First-principles data

With HSE06, we obtain for a Ge dangling bond (backed by three Ge) with B in place of the Ge near the interface of Al2O3 on Ge(001) (0.5 Å into the Ge from interface 2, the lower (001) face of Ge against Al2O3) (remark: one site in one model; shallow levels aren't counted) a stable charge state at the Ge VBM of 0.00 e and a q(E_F = E_C), Ge of -1 e.